Simulation summary

Calculations on the (10-11) surface plane of NiCo (space group P-3m1) (4.1 Å film) with DFT-PBEsol yield a magnetic moment per atom of 1.2 μB/atom.